With r2SCAN+rVV10, we obtain for Bi₂MoO₆ (space group P2₁) a formation energy per atom of -1.76 eV per atom.
With r2SCAN, we obtain for Ag₂S₄SiZn (space group I-4) an atomic volume of 20.8 Å3/atom.
With r2SCAN, we obtain for BaO₆V₂W (2 1 1) (space group Amm2) (remark: may be polar) an E_surf of 1.39 J/m2.
Calculations on Zr3Ta2Ga3C (space group P63/mcm) with r2SCAN yield a crystal density of 9.39 g cm⁻³, a decomposition energy ΔE_d (compound minus competing phases) of 59 meV per atom, a cohesive energy of 6.11 eV per atom and a DOS(E_F) of 0.58 per eV per atom.
Calculations on AlGeSi₄Ti₃ (space group Cmcm) with r2SCAN yield a formation energy per atom of -0.54 eV per atom.
Calculations on the (151) surface of ZrGa2Si (space group Cmcm) with r2SCAN yield an E_surf of 1.10 J/m2.
With r2SCAN+rVV10, we obtain for SrTeSe3 (space group P212121) a shear modulus G of 21 GPa and an E-modulus of 53 GPa.
With band alignment (HSE06, as a correction to r2SCAN+rVV10), we obtain for ilmenite-type lithium metaarsenate (0001) (atoms: as cut, against: InP) a barrier height for electron injection from InP (HSE06) of 3.78 eV, an E_v(InP) − E_v at the HSE06 level of 0.67 eV and a lower of the HSE06 electron and hole injection barriers from InP of 0.67 eV.
Calculations on B-Nb2O5 (space group C2/c) with HSE06 yield a calculated electronic band gap of 4.11 eV. Measurements on Nb2O5 (phase not stated) find a band gap of 3.4 eV (n-type).
With r2SCAN+rVV10, we obtain for GeSi3H2Br2 (space group Pm) an atomic volume of 21.9 Å3/atom.
With r2SCAN, we obtain for Ga₄GeS₂Sn (1 0 1) (space group I-4) an E_surf of 0.63 J/m2.
Calculations on KNdTe2 (space group R-3m) with an optimally tuned hybrid (remark: 4f levels left out) yield a calculated electronic band gap of 2.47 eV.
Calculations on magnesium aluminate spinel (1 1 0) (space group Fd-3m) with r2SCAN yield an E_surf of 2.06 J/m2. When MgAl2O4 (spinel, Fd-3m) is measured, the mean surface energy is 1.8 J/m² (surface enthalpy, average over faces, derived indirectly, oxide melt solution calorimetry).
With r2SCAN+rVV10, we obtain for In2ONF (space group Ibca) a formation energy per atom of -1.41 eV per atom.
With HSE06, we obtain for Dy₄LiNa₃O₃₂Pd₂₄ (space group Imm2) a formation energy per atom of -1.18 eV per atom.
Calculations on Al₃₂N₃₁Sb (space group P-43m) with r2SCAN yield a net magnetization of 0.00 μB per atom.
Calculations on AlLi₂O₄Pr (space group I-42m) with LDA yield a shear modulus G of 66 GPa and an E-modulus of 172 GPa.
With HSE06 with spin-orbit coupling, we obtain for InLi₁₃Nb₁₄O₂₈ (space group P-3) a SOC-induced band gap narrowing (HSE06) of 0.04 eV.
With r2SCAN, we obtain for Hf3Pt4 (space group R-3) a shear modulus G of 41 GPa and an E-modulus of 115 GPa.
Calculations on Al₇Cu₁₅Ga₈InKTe₃₂ (space group P1) with HSEsol yield a calculated electronic band gap of 1.21 eV.
With r2SCAN, we obtain for Gd3Si2O8Br (space group Ima2) a largest local moment of 6.88 μ_B, a magnetisation μ_0M of 0.00 T and an energy gain of the FM state over the most stable alternative spin configuration of -2 meV per magnetic atom.
Calculations on Au2Nb4N3 (space group R-3m) with r2SCAN yield a formation energy per atom of -0.90 eV per atom.
Calculations on AlCdGeInN₄ (space group Pc) with r2SCAN+rVV10 yield a net magnetization of 0.00 μB per atom.
With HSE06, we obtain for MnGaO3 (space group C2/m) a formation energy per atom of -1.91 eV per atom.
With HSE06, we obtain for InGa3SeS3 (space group P63/mmc) a calculated direct gap E_g^dir of 2.58 eV, a calculated energy gap including spin-orbit interaction of 2.55 eV, a crystal density of 3.92 g cm⁻³ and a decomposition energy ΔE_d (compound minus competing phases) of 28 meV per atom.
Calculations on DyPaO4 (space group P42/mmc) with HSE06 (remark: 4f levels left out) yield a calculated direct gap E_g^dir of 4.66 eV.
With r2SCAN+rVV10, we obtain for AgBiRb₂Se₄ (space group Fddd) a net magnetization of 0.00 μB per atom.
Calculations on AlN₂Nb (space group P6₃mc) with r2SCAN yield a net magnetization of 0.00 μB per atom.
With r2SCAN, we obtain for Al₄SnTe₄ (space group I-4) a formation energy per atom of -0.42 eV per atom.
Calculations on N incorporated on the O sublattice in coesite (silica) with the study of a defect (r2SCAN, along one configuration coordinate) yield a defect electron-phonon coupling strength (Huang-Rhys S) of 11.9 and a room-temperature spectral width of the acceptor emission of 0.84 eV.
Calculations on BiLa₂Ni (space group Pnma) with PBEsol yield an atomic volume of 27.7 Å3/atom.
With HSE06, we obtain for carbon dioxide (space group Cmce) a calculated direct gap E_g^dir of 9.05 eV.